Computed values

La4AgGaO (space group Cmcm, No. 63) | DFT (r2SCAN) | principal component of the electric field gradient at the oxygen site 3.52 ×10²¹ V/m² | quadrupole asymmetry parameter for oxygen 0.00 | O NQCC (absolute value) 2.18 MHz | highest NQR transition frequency for O 0.654 MHz